Simulation summary

Calculations on AsBi2SbSe2Te4 (Pm, No. 6) with r2SCAN0 (remark: doubtful: it includes the strain energy of another functional's geometry) yield an energy of mixing from BiSbSeTe2 and BiAsSeTe2 in the P2/m structure of -1.450 meV/atom.